Relaxed structures from a DFT study of an O vacancy in amorphous In-Ga-Zn oxide (In:Ga:Zn = 3:2:1)

They can include metastable forms and reference structures, such as a clean host or a free molecule. Learned potentials proposed many of the starting structures, and made any amorphous part.

A periodic cell (Ga24In36O101Zn12, charge +2), relaxed in r2SCAN:
173
Lattice="13.0886 0 0 0 13.0886 0 0 0 13.0886" pbc="T T T"
O 5.161 2.933 0.068
O 0.423 5.662 0.141
O 8.331 9.822 0.088
Ga 12.146 12.855 0.149
Ga 7.602 8.128 0.342
O 2.955 0.712 0.353
O 3.136 8.123 0.654
O 11.182 4.137 0.767
In 12.766 7.684 0.769
Zn 11.551 2.262 0.937
O 10.873 8.526 0.947
O 2.922 5.419 1.127
O 13.056 1.002 1.202
O 8.236 4.508 1.242
O 0.517 9.645 1.248
In 7.108 11.404 1.155
O 5.406 10.264 1.27
O 11.177 11.717 1.317
O 5.636 0.031 1.5
Ga 8.301 2.585 1.536
In 3.734 12.142 1.525
Ga 1.739 1.32 1.613
In 4.1 3.705 1.673
Zn 4.278 6.825 1.7
In 0.984 4.824 2.041
O 5.465 5.334 2.04
O 9.982 2.011 2.108
O 2.083 3.059 2.081
O 7.835 7.457 2.057
Zn 2.279 9.051 2.283
Ga 7.21 5.703 2.369
Zn 9.994 13.074 2.501
O 0.349 6.754 2.554
O 8.377 12.007 2.646
In 9.778 8.062 2.731
In 10.528 4.275 2.759
In 12.526 10.506 2.832
O 2.66 0.379 2.903
O 3.238 10.701 2.973
Zn 5.84 1.183 3.086
O 7.392 2.337 3.081
O 12.508 3.805 3.177
Zn 4.97 9.762 3.187
O 4.016 8.024 3.265
O 10.251 6.197 3.42
O 4.553 2.671 3.556
O 10.969 9.499 3.682
O 1.023 9.235 3.873
O 0.414 11.932 3.976
O 10.974 0.12 4.124
O 6.599 10.15 4.102
O 7.133 5.524 4.206
Ga 7.575 11.828 4.323
O 5.841 12.749 4.327
O 9.494 3.824 4.506
In 0.531 7.248 4.521
Ga 12.714 0.353 4.591
In 2.913 1.566 4.588
O 0.771 1.785 4.673
Ga 8.408 2.354 4.784
In 5.59 4.159 4.758
O 3.881 5.462 4.753
O 8.916 8.093 4.797
In 2.108 10.909 4.766
Ga 0.037 3.486 4.868
Ga 3.843 7.326 4.928
O 1.039 5.041 4.992
O 8.277 0.448 5.1
In 8.952 5.921 5.16
In 7.072 8.738 5.528
Ga 4.789 11.901 5.578
O 6.792 2.721 5.673
In 10.371 9.396 5.663
O 4.046 10.228 5.672
O 8.635 10.974 5.731
O 3.124 12.787 5.674
O 2.224 7.47 5.825
Ga 2.614 4.851 5.943
In 10.079 12.795 6.001
O 3.01 3.016 6.138
O 5.226 7.703 6.077
O 12.476 7.795 6.155
Zn 6.557 0.945 6.267
O 12.204 0.245 6.449
O 12.343 3.244 6.544
O 9.52 2.245 6.569
O 10.378 5.481 6.615
O 1.169 10.649 6.708
O 11.225 10.925 6.69
Ga 10.594 3.683 6.938
O 5.526 4.71 6.876
O 7.713 6.901 6.929
O 5.938 12.366 6.975
Ga 5.971 6.429 7.253
In 1.215 8.656 7.295
Ga 12.821 11.694 7.299
Ga 11.412 6.826 7.353
Zn 4.652 9.518 7.42
O 6.707 9.459 7.492
O 10.207 8.265 7.555
In 7.704 11.332 7.73
Zn 2.765 12.435 7.658
O 2.522 5.163 7.782
In 12.936 1.647 7.886
O 9.186 12.935 7.915
O 6.499 1.686 8.233
Ga 6.148 3.549 8.19
O 0.972 12.91 8.194
In 3.143 2.895 8.284
O 3.635 0.927 8.409
In 8.595 1.917 8.441
O 3.01 8.545 8.53
In 8.194 8.196 8.605
O 4.021 11.145 8.618
O 7.836 3.983 8.707
Zn 0.715 4.913 8.706
O 12.291 6.029 8.721
O 1.106 3.02 8.847
O 10.423 3.539 8.848
O 5.407 6.882 8.938
O 12.94 8.74 8.872
In 11.05 9.631 8.99
O 9.039 10.246 9.053
O 12.018 11.466 9.114
In 3.348 6.497 9.22
In 5.29 13.067 9.166
O 4.728 3.772 9.343
O 11.891 1.027 9.603
Ga 9.213 4.795 9.584
O 6.909 11.902 9.591
O 9.299 6.622 9.657
In 10.32 12.619 9.653
Ga 3.31 9.959 9.856
In 0.514 12.403 10.229
O 9.171 1.238 10.349
O 1.538 6.062 10.287
In 12.947 7.322 10.359
O 1.753 10.688 10.455
O 7.439 8.603 10.565
In 10.833 2.466 10.802
Zn 1.061 2.841 10.867
In 5.844 7.277 11.026
O 10.716 8.958 11.043
In 7.821 10.675 10.989
O 4.758 0.693 11.13
O 1.395 0.914 11.101
O 4.36 9.09 11.1
O 12.479 3.583 11.325
O 4.02 6.103 11.262
Ga 9.878 7.324 11.29
O 2.895 3.103 11.429
In 4.79 4.094 11.434
O 9.479 4.242 11.364
O 9.736 11.687 11.468
O 6.612 5.222 11.552
Ga 3.095 1.254 11.697
O 11.5 6.511 11.704
O 0.819 8.147 12.077
O 12.756 11.575 12.09
Zn 8.962 0.395 12.201
Ga 11.987 4.918 12.44
In 2.305 6.493 12.427
In 1.311 10.206 12.446
O 7.255 12.313 12.386
O 10.943 1.03 12.536
Ga 8.175 4.978 12.476
O 8.676 6.828 12.578
In 6.005 1.008 12.755
In 10.521 10.243 12.828
O 7.912 1.834 13.035
Ga 4.401 9.354 12.993
O 5.827 7.913 13.055
O 3.171 10.835 13.058

A periodic cell (Ga24In36O101Zn12, charge +2), relaxed in HSE06:
173
Lattice="13.0886 0 0 0 13.0886 0 0 0 13.0886" pbc="T T T"
O 3.153 10.811 0.012
O 5.128 2.932 0.054
O 8.33 9.822 0.094
Ga 12.129 12.845 0.14
O 0.412 5.692 0.152
O 2.919 0.689 0.329
Ga 7.605 8.127 0.34
O 3.143 8.117 0.666
O 11.206 4.15 0.791
In 12.789 7.702 0.805
Zn 11.531 2.258 0.89
O 10.884 8.508 0.955
O 2.912 5.42 1.121
In 7.095 11.413 1.142
O 13.044 1.001 1.176
O 8.201 4.503 1.218
O 0.513 9.657 1.262
O 5.42 10.256 1.269
O 11.167 11.697 1.296
O 5.608 0.03 1.487
Ga 8.3 2.591 1.523
In 3.709 12.155 1.526
Ga 1.723 1.329 1.589
In 4.093 3.711 1.665
Zn 4.25 6.814 1.738
O 2.07 3.072 2.021
In 0.975 4.829 2.026
O 7.849 7.445 2.047
O 9.981 2.017 2.086
O 5.455 5.332 2.055
Zn 2.294 9.082 2.285
Ga 7.207 5.697 2.364
Zn 9.985 13.073 2.512
O 0.371 6.753 2.577
O 8.354 12.008 2.639
In 9.787 8.042 2.735
In 10.557 4.256 2.778
O 2.655 0.413 2.887
In 12.53 10.492 2.857
O 3.252 10.727 2.99
Zn 5.832 1.19 3.08
O 7.399 2.318 3.063
O 12.533 3.844 3.21
Zn 4.979 9.764 3.179
O 4.018 8.027 3.289
O 10.224 6.176 3.407
O 4.537 2.689 3.552
O 10.967 9.484 3.686
O 1.031 9.239 3.875
O 0.415 11.927 3.978
O 10.982 0.122 4.125
O 6.587 10.158 4.138
O 7.144 5.506 4.199
Ga 7.573 11.831 4.323
O 5.85 12.764 4.338
O 9.49 3.813 4.491
In 0.57 7.25 4.537
Ga 12.72 0.352 4.592
In 2.91 1.566 4.588
O 0.774 1.79 4.67
Ga 8.397 2.357 4.773
In 5.591 4.165 4.763
O 3.897 5.47 4.794
O 8.912 8.091 4.803
In 2.107 10.901 4.776
Ga 0.055 3.495 4.893
O 1.054 5.043 5.049
Ga 3.852 7.334 4.953
O 8.295 0.453 5.1
In 8.957 5.912 5.147
In 7.075 8.737 5.538
O 6.774 2.708 5.639
Ga 4.793 11.904 5.572
In 10.342 9.417 5.661
O 4.034 10.245 5.686
O 8.635 10.984 5.729
O 3.131 12.794 5.665
O 2.237 7.499 5.84
Ga 2.635 4.837 5.97
In 10.087 12.793 5.996
O 5.246 7.704 6.082
O 3.017 3.003 6.154
O 12.519 7.777 6.165
Zn 6.566 0.935 6.259
O 12.213 0.253 6.445
O 12.333 3.226 6.549
O 9.501 2.277 6.588
O 10.385 5.485 6.598
O 11.227 10.952 6.631
O 1.152 10.638 6.702
O 5.57 4.71 6.884
O 7.716 6.913 6.947
Ga 10.597 3.692 6.958
O 5.943 12.353 6.972
Ga 5.978 6.435 7.267
Ga 11.424 6.83 7.339
In 1.202 8.661 7.311
Ga 12.812 11.691 7.286
Zn 4.665 9.554 7.429
O 6.721 9.468 7.486
O 10.236 8.282 7.551
In 7.713 11.335 7.726
Zn 2.77 12.447 7.657
O 2.55 5.163 7.803
In 12.94 1.637 7.887
O 9.201 12.93 7.911
O 6.509 1.679 8.217
Ga 6.157 3.541 8.2
O 0.965 12.897 8.19
In 3.147 2.879 8.299
O 3.653 0.922 8.415
In 8.592 1.909 8.437
O 2.988 8.546 8.547
In 8.203 8.205 8.604
O 4.02 11.142 8.633
O 7.839 3.958 8.735
Zn 0.734 4.919 8.693
O 12.321 6.047 8.699
O 1.11 3.016 8.83
O 10.436 3.57 8.862
O 5.387 6.876 8.944
O 12.937 8.745 8.899
In 11.05 9.62 9.027
O 9.043 10.232 9.037
O 12.005 11.461 9.097
In 3.337 6.517 9.231
In 5.301 13.064 9.166
O 4.737 3.734 9.346
O 11.882 1.035 9.586
Ga 9.205 4.796 9.594
O 6.916 11.903 9.579
In 10.329 12.626 9.649
O 9.284 6.624 9.656
Ga 3.304 9.955 9.863
In 0.523 12.378 10.217
O 9.184 1.244 10.329
O 1.542 6.075 10.3
In 12.958 7.315 10.363
O 7.413 8.621 10.54
O 1.759 10.684 10.475
In 10.834 2.473 10.782
Zn 1.054 2.814 10.851
O 1.419 0.896 11.042
In 5.838 7.284 11.022
In 7.822 10.675 10.971
O 4.766 0.676 11.133
O 10.694 8.952 11.064
O 4.349 9.096 11.112
O 4.008 6.108 11.264
Ga 9.883 7.306 11.285
O 2.898 3.087 11.4
O 12.476 3.545 11.379
In 4.772 4.101 11.425
O 9.458 4.239 11.368
O 9.733 11.67 11.446
O 6.588 5.229 11.548
O 11.498 6.476 11.649
Ga 3.097 1.244 11.681
O 0.809 8.152 12.095
O 12.784 11.595 12.082
Zn 8.947 0.396 12.175
Ga 11.992 4.921 12.448
In 2.306 6.51 12.436
O 7.251 12.303 12.379
O 10.931 1.016 12.512
Ga 8.152 4.984 12.465
In 1.302 10.21 12.456
O 8.666 6.83 12.561
In 5.993 1.01 12.757
In 10.483 10.226 12.844
O 7.891 1.817 13.04
O 5.84 7.925 13.033
Ga 4.402 9.348 13.001

A periodic cell (Ga24In36O102Zn12), relaxed in r2SCAN:
174
Lattice="13.0886 0 0 0 13.0886 0 0 0 13.0886" pbc="T T T"
O 3.159 10.876 0.022
O 5.192 2.955 0.06
O 0.377 5.774 0.065
O 8.33 9.812 0.077
Ga 12.141 12.828 0.21
Ga 7.563 8.135 0.338
O 3.009 0.934 0.386
O 0.662 2.919 0.493
O 3.115 8.116 0.648
O 11.089 4.19 0.69
In 12.816 7.698 0.826
Zn 11.841 2.316 0.943
O 10.896 8.502 0.92
O 2.941 5.297 0.95
O 8.191 4.497 1.223
In 7.089 11.4 1.156
O 0.532 9.676 1.264
O 5.454 10.177 1.262
O 11.09 11.657 1.293
O 5.602 0.004 1.5
O 13.018 0.626 1.545
Ga 1.615 1.54 1.538
Ga 8.406 2.576 1.507
In 3.61 12.272 1.549
In 4.137 3.648 1.717
Zn 4.198 6.774 1.677
In 0.99 4.638 1.83
O 10.108 2.023 2.026
O 7.823 7.443 2.046
O 5.425 5.338 2.077
Zn 2.283 9.064 2.301
Ga 7.184 5.692 2.357
Zn 10.003 0.021 2.465
O 0.471 6.647 2.522
O 2.266 3.091 2.603
O 8.367 12.038 2.631
In 10.564 4.267 2.71
In 9.778 8.055 2.691
In 12.512 10.556 2.81
O 2.515 0.433 2.851
O 3.25 10.73 2.968
Zn 5.944 1.143 3.083
O 7.525 2.247 3.056
O 12.525 3.797 3.162
Zn 4.966 9.762 3.169
O 3.985 8.007 3.253
O 10.277 6.194 3.381
O 4.716 2.623 3.571
O 10.973 9.496 3.639
O 1.022 9.208 3.872
O 6.635 10.105 4.047
O 10.95 0.074 4.115
O 0.359 11.871 4.087
O 7.14 5.505 4.194
Ga 7.587 11.8 4.313
O 5.866 12.703 4.305
In 2.87 1.698 4.457
O 9.525 3.821 4.47
In 0.557 7.181 4.488
Ga 12.695 0.358 4.556
O 0.726 1.781 4.756
Ga 8.446 2.343 4.788
In 5.582 4.159 4.79
O 3.85 5.446 4.801
O 8.958 8.075 4.78
In 2.109 10.913 4.764
Ga 0.026 3.502 4.864
Ga 3.83 7.308 4.924
O 8.28 0.426 5.124
O 0.976 5.061 5.146
In 8.975 5.905 5.113
In 7.116 8.75 5.518
In 10.512 9.274 5.641
Ga 4.761 11.951 5.564
O 3.111 12.835 5.633
O 6.825 2.726 5.662
O 4.054 10.257 5.657
O 8.622 10.946 5.729
O 2.216 7.482 5.835
Ga 2.59 4.81 6.013
O 5.23 7.716 6.042
In 10.076 12.718 5.991
O 12.405 7.795 6.075
O 3.039 2.997 6.161
Zn 6.579 0.955 6.264
O 12.167 0.207 6.448
O 12.285 3.215 6.512
O 9.488 2.262 6.562
O 10.357 5.481 6.611
O 1.169 10.643 6.706
O 11.227 10.849 6.723
Ga 10.574 3.684 6.93
O 5.557 4.729 6.877
O 7.706 6.932 6.901
O 5.919 12.389 6.97
Ga 5.966 6.457 7.235
Ga 11.426 6.797 7.346
In 1.21 8.657 7.278
Ga 12.825 11.689 7.295
Zn 4.646 9.548 7.403
O 6.69 9.473 7.476
O 10.208 8.229 7.562
Zn 2.767 12.503 7.617
In 7.691 11.342 7.713
In 12.939 1.647 7.846
O 2.522 5.131 7.848
O 9.19 12.933 7.911
O 6.507 1.682 8.231
Ga 6.144 3.544 8.181
O 0.969 12.905 8.191
In 8.602 1.924 8.447
In 3.082 2.916 8.411
O 3.615 0.941 8.474
O 2.994 8.572 8.533
In 8.179 8.209 8.589
O 4.014 11.162 8.598
O 7.832 3.984 8.688
O 12.319 6.057 8.718
O 1.063 2.958 8.848
O 10.409 3.544 8.836
O 12.931 8.765 8.835
O 5.391 6.926 8.911
In 11.033 9.656 8.933
Zn 0.602 4.776 9.005
O 9.017 10.244 9.029
O 12.013 11.475 9.114
In 3.318 6.511 9.19
In 5.284 13.07 9.16
O 4.763 3.775 9.351
O 11.892 1.018 9.586
Ga 9.196 4.793 9.581
O 9.229 6.622 9.648
O 6.909 11.912 9.579
In 10.321 12.635 9.652
Ga 3.289 9.998 9.847
In 0.473 12.469 10.236
O 1.511 6.121 10.308
O 9.199 1.266 10.355
In 12.914 7.38 10.359
O 1.76 10.771 10.466
O 7.418 8.624 10.55
In 10.893 2.486 10.794
In 5.829 7.288 11.001
O 10.674 8.985 10.998
In 7.812 10.691 10.989
O 4.756 0.633 11.147
O 12.472 3.796 11.092
O 4.33 9.135 11.11
O 2.914 3.072 11.237
O 4.006 6.129 11.214
O 1.334 0.894 11.266
O 9.442 4.234 11.348
Ga 9.832 7.352 11.261
In 4.766 4.119 11.441
O 6.595 5.24 11.546
O 9.719 11.711 11.46
Zn 0.99 2.851 11.597
O 11.441 6.536 11.62
Ga 3.096 1.247 11.658
O 0.796 8.225 12.062
O 12.694 11.551 12.092
Zn 9.005 0.41 12.203
Ga 11.946 4.967 12.401
In 2.28 6.531 12.377
In 1.298 10.26 12.447
O 7.246 12.31 12.387
O 11.053 1.074 12.524
Ga 8.163 4.99 12.466
O 8.651 6.844 12.567
In 5.996 1.007 12.772
In 10.531 10.233 12.798
O 7.928 1.796 13.045
O 5.801 7.887 13.026
Ga 4.385 9.37 13.006
